{"compound": "La2FeS4", "space_group": "P21/c", "method": "r2SCAN+rVV10", "crystallographic density Dx [g/cm3]": 4.61, "atomisation energy per atom [eV/atom]": 5.57, "experiment": "La2FeS4 (monoclinic superstructure): density = 4.98 g/cm³ (X-ray density, X-ray diffraction)"}
{"compound": "Y2Fe3Ru", "space_group": "R-3m", "method": "DFT-r2SCAN", "modulus of rigidity [GPa]": 43, "Young's modulus [GPa]": 113}
{"compound": "NiSnO3 (nickel tin oxide)", "space_group": "R-3, #148", "method": "r2SCAN+U", "bulk modulus K [GPa]": 183}
{"compound": "intermetallic LiPt2Al(101)", "space_group": "I4/mmm, #139", "method": "DFT-r2SCAN", "electron work function [eV]": 3.48}
{"compound": "intermetallic CrRu6Ga4Al", "space_group": "Immm, #71", "method": "DFT-r2SCAN", "calculated energy gap [eV]": 0.00}
{"compound": "BiGaO3 (bismuth gallium oxide)", "space_group": "Cm, #8", "method": "optB86b-vdW", "crystallographic density Dx [g/cm3]": 8.25, "decomposition energy (negative if stable) [meV atom⁻¹]": 9}
{"compound": "CoAlCrBSe6", "space_group": "P3", "method": "r2SCAN+rVV10", "remark": "the magnetic order is undecided", "maximum on-site magnetic moment [μ_B]": 3.01, "μ0M [T]": 0.17, "abs((N_↑ − N_↓)/(N_↑ + N_↓)) at EF [%]": 17, "energetic preference for ferromagnetism over the lowest-lying alternative ordering [meV per magnetic atom]": 0.0}
{"compound": "Heusler compound CrRu2Si", "system": "double counting: fixed, bands: r2scan, kelvin: 600", "method": "r2SCAN+DMFT at 600 K with a fixed double counting", "relative DMFT spectral weight of the magnetic ions at the poorer gap edge (taken as 0 for no gap or a gap set by a wide band) [%]": 43}